DFT results

crystal	symmetry	case	theory	remark	result	lab value
theta-aluminum(III) oxide	-	aluminum vacancy (V_Al), 4i position, fractional coordinates 0.09, 0, 0.3	r²SCAN with HSE06 band edges	-	zero phonon line (electron capture at charge -2) 3.75 eV; relaxation energy (electron capture at charge -2) 1.35 eV; mean phonon energy (electron capture at charge -2) 77 meV; lower bound on the Huang Rhys factor (electron capture at charge -2) 17.4; classical barrier to nonradiative capture (electron capture at charge -2) 1.07 eV; emission peak if radiative (electron capture at charge -2) 2.40 eV	-
antiperovskite Ca3PbO	Pm-3m	(110) surface, ending in half a plane of Ca over CaPbO, from the bulk band edges	HSE06 hybrid DFT	-	electron affinity 1.5 eV	-
rhombohedral LaAlH6	R-3m, #166	(01-12)-oriented surface, terminated by H over 2 H, from the bulk band edges	HSE06 hybrid DFT	-	electron affinity 2.7 eV	-
KPO3NH3	P21/c	(001) surface, ending in K over O	r2SCAN meta-GGA	-	outer atoms move out from slab middle (K) -0.25 Å	-
cubic MgHg3S4	P-43m, #215	native sulfur interstitial (S_i), in the growth limit that most favours this defect	r²SCAN+rVV10 with HSE06 band edges	further charges may be stable	formation energy with Fermi level at valence band top (charge +4) -0.53 eV; formation energy with Fermi level at valence band top (charge +3) -0.32 eV; formation energy with Fermi level at valence band top (charge +2) -0.13 eV; formation energy with Fermi level at valence band top (charge +1) 0.68 eV; formation energy with Fermi level at valence band top (charge 0) 1.27 eV	-
beta-trisilicon tetranitride	-	titanium replacing silicon (Ti_Si)	PBE0	-	transition level above valence band (0/-1) 3.98 eV; transition level above valence band (-1/-2) 5.79 eV	-
B2 caesium iodide	-	(100)-oriented surface, terminated by a half-occupied layer of Cs over I	r²SCAN+rVV10	-	filled surface states above valence top 0.11 eV; tensile surface stress averaged over directions -0.2 N/m	-
orthorhombic TiRu3O8	Immm, #71	(010)-oriented surface, terminated by O over O and TiRu3O4	r2SCAN meta-GGA	-	outer atoms move out from slab middle (O) -0.06 Å	-
tetragonal Cu2InO4	I41/a, #88	(101)-oriented surface, terminated by O over InO, from the bulk band edges	HSE06 hybrid DFT	-	ionization energy 7.0 eV	-
alpha-hafnium metal	-	neutral single vacancy (V_Hf), Hf-rich limit	r2SCAN meta-GGA	-	formation energy 2.6 eV	Hf (α (hcp), P63/mmc): vacancy formation energy 2.45 eV
monoclinic B4C (tetraboron carbide)	Cm, #8	silicon replacing carbon (Si_C), lattice site 2a (0.2 0 0.99), growth environment most favourable for its incorporation	r²SCAN with HSE06 band edges	-	formation energy with Fermi level at valence band top (charge 0) 0.97 eV; formation energy with Fermi level at valence band top (charge -1) 4.83 eV; formation energy with Fermi level at valence band top (charge -2) 8.74 eV	-
monoclinic Sr2AlGeP	P21/m, #11	carbon replacing phosphorus (C_P), in the growth limit that most favours this defect	r²SCAN+rVV10 with HSE06 band edges	-	formation energy with Fermi level at valence band top (charge +1) 2.48 eV; formation energy with Fermi level at valence band top (charge 0) 1.72 eV; formation energy with Fermi level at valence band top (charge -1) 2.00 eV	-
BaZnBi2	I4/mmm	(101) surface, ending in half a plane of Bi over Bi and Zn	r²SCAN+rVV10	-	tensile surface stress averaged over directions 0.6 N/m	-
calcite-type magnesium carbonate	-	nitrogen replacing oxygen (N_O)	r²SCAN with HSE06 band edges	further charges may be stable	zero phonon line (electron capture at charge 0) 3.58 eV; relaxation energy (electron capture at charge 0) 1.38 eV; mean phonon energy (electron capture at charge 0) 112 meV; lower bound on the Huang Rhys factor (electron capture at charge 0) 12.4; classical barrier to nonradiative capture (electron capture at charge 0) 0.88 eV; emission peak if radiative (electron capture at charge 0) 2.20 eV	-
tetragonal La9Ru4In5	I4/mmm, #139	dilute Si dopant	r2SCAN meta-GGA	it replaces In; with a chemical potential of -0.9 eV for the replaced atom	heat of solution from its element -1.10 eV	-
rhombohedral SbAsTeSe2	R3m, #160	cobalt replacing arsenic (Co_As), in the growth limit that most favours this defect	r²SCAN+rVV10 with HSE06 band edges	-	formation energy with Fermi level in mid gap 1.12 eV	-
AgIrSbO6	P-31c	(10-10) surface, ending in half a plane of Ag2O4 over IrSb	r2SCAN meta-GGA	-	surface energy 1.1 J/m2	-
zinc-blende beryllium selenide	F-43m, #216	(110)-oriented surface, terminated by BeSe over BeSe	r2SCAN meta-GGA	-	outer atoms move out from slab middle (Be) -0.42 Å; outer atoms move out from slab middle (Se) 0.11 Å	-
orthorhombic dicalcium silicide	-	aluminum replacing silicon (Al_Si)	r²SCAN with HSE06 band edges	-	unpaired electrons (charge 0) 1; unpaired electrons (charge -1) 0.00	-
CdZnSe2	P3m1	Zn vacancy	r²SCAN+rVV10 with HSE06 band edges	-	transition level above valence band (+2/0) 0.15 eV; transition level below conduction band (+2/0) 1.60 eV; transition level above valence band (-1/-2) 0.69 eV; transition level below conduction band (-1/-2) 1.07 eV	-
orthorhombic Sr2ScGaS5	Cmc21, #36	zirconium replacing scandium (Zr_Sc), in the growth limit that most favours this defect	r²SCAN with HSE06 band edges	further charges may be stable	formation energy with Fermi level in mid gap -0.52 eV	-
Sr3Ga2O6	I4/mmm	(103) surface, ending in 2 O over Ga and Sr, from the bulk band edges	r2SCAN meta-GGA	-	ionization energy 4.9 eV	-
Zr3TiZn8	R3m	(0001) surface, ending in Zr over Zn	r2SCAN meta-GGA	-	work function 3.6 eV	-
tetragonal Ag2InGaSe4	I-4, #82	(110)-oriented surface, terminated by Se over AgIn and, on the other side, terminated by AgGaSe2 over Se	r²SCAN+rVV10	-	mean surface energy 0.46 J/m²; mean tensile surface stress averaged over directions 0.7 N/m	-
CdGa4As4S	R3m	As vacancy, site 3a at 0 0 0.05	r²SCAN with HSE06 band edges	further charges may be stable	unpaired electrons (charge +3) 0.00; unpaired electrons (charge +1) 0.00; unpaired electrons (charge 0) 1; unpaired electrons (charge -1) 0.00	-
cubic Sr2TmReO6	Fm-3m, #225	(110)-oriented surface, terminated by 2 O over Sr2TmReO2	r2SCAN meta-GGA	-	tensile surface stress averaged over directions 0.7 N/m	-
BaYPt2Zn2	P-3m1	(10-11) surface, ending in half a plane of Y over Pt	r2SCAN meta-GGA	-	surface energy 1.0 J/m2	-
Ag2AlBS4	I-4	-	r²SCAN with HSE06 band edges	-	p type limit above valence band -0.17 eV; n type limit below conduction band 1.68 eV	-
orthorhombic Sn4Te3Se	Cmmm, #65	(010)-oriented surface, terminated by Sn2TeSe over Sn2Te2 and, on the other side, terminated by Sn2Te2 over Sn2TeSe	r²SCAN+rVV10	-	mean surface energy 0.33 J/m²; mean tensile surface stress averaged over directions -0.2 N/m	-
cubic CdZn7Se8	F-43m, #216	(100)-oriented surface, terminated by a half-occupied layer of Zn over 4 Se, from the bulk band edges	HSE06 hybrid DFT	-	electron affinity 3.7 eV	-
CdGaPS	R3m	P vacancy, in the growth that favours it most	r²SCAN with HSE06 band edges	further charges may be stable	formation energy with Fermi level at valence band top (charge +3) 0.20 eV; formation energy with Fermi level at valence band top (charge +2) 1.05 eV; formation energy with Fermi level at valence band top (charge +1) 1.29 eV; formation energy with Fermi level at valence band top (charge 0) 2.52 eV; formation energy with Fermi level at valence band top (charge -1) 3.91 eV; formation energy with Fermi level at valence band top (charge -2) 5.77 eV	-
rock-salt rubidium hydride	Fm-3m, #225	copper at an interstitial site (Cu_i)	HSE06 hybrid DFT	-	transition level above valence band (+3/+2) 0.16 eV; transition level below conduction band (+3/+2) 3.74 eV; transition level above valence band (+2/+1) 0.43 eV; transition level below conduction band (+2/+1) 3.47 eV; transition level above valence band (+1/0) 3.84 eV; transition level below conduction band (+1/0) 0.06 eV	-